Calculated properties

crystal; symmetry; functional; remark; magnetization M [μB/atom]
rhombohedral NaScS2 (sodium scandium sulfide); R-3m; DFT (r2SCAN); -; 0.00
Ta3AlC2 MAX phase; -; DFT (r2SCAN); -; 0.00
UTc2; R-3m; DFT (r2SCAN); -; 0.43
rhombohedral Sn2SeBr2; R-3m; r²SCAN+rVV10; -; 0.00
tetragonal Tl2HgGeTe4; I-42m; r²SCAN+rVV10; -; 0.00
triclinic LiBr3·2H2O; P1; r²SCAN+rVV10; -; 0.00
cubic KScOsO6 (potassium scandium osmium oxide); F-43m; DFT (r2SCAN); -; 0.00
cubic Os2AlSi (osmium aluminum silicide); Fm-3m; DFT (r2SCAN); -; 0.00
rhombohedral Zr5In2C3 (zirconium indium carbide); R-3m; DFT (r2SCAN); -; 0.00
orthorhombic PdSnS (palladium tin sulfide); Pca2_1; r²SCAN+rVV10; -; 0.00
orthorhombic RbAuS (rubidium gold sulfide); Cmcm; vdW-DF-cx; -; 0.00
Li4TiSiO6; Cm; DFT (r2SCAN); -; 0.00
orthorhombic Li3MgCd2P3 (lithium magnesium cadmium phosphide); Imm2; DFT (PBEsol); -; 0.00
LiSbS2; Pna21; r²SCAN+rVV10; -; 0.00
hexagonal RhSCl; P6_3mc; DFT (r2SCAN); -; 0.00
cubic Ag3VS4 (silver vanadium sulfide); P-43m; DFT (r2SCAN); -; 0.00
trigonal Ca5Y7Cu6Si6 (calcium yttrium copper silicide); P-3m1; DFT (PBEsol); -; 0.00
cubic CaY3Te4 (calcium yttrium telluride); Pm-3m; DFT (r2SCAN); -; 0.00
monoclinic chromium diphosphide; C2/m; r²SCAN+rVV10; -; 0.00
orthorhombic NbPSe; Immm; hybrid DFT (HSE06); -; 0.00
rhombohedral barium uranate; R-3m; r²SCAN+rVV10; -; 0.00
cubic LiRh intermetallic; Pm-3m; DFT (r2SCAN); the magnetic order is undecided; 0.18
hexagonal ordered Hf0.5Ti0.5; P-6m2; DFT (r2SCAN); -; 0.00
hexagonal LuPt2B (lutetium platinum boride); P6_222; DFT (r2SCAN); -; 0.00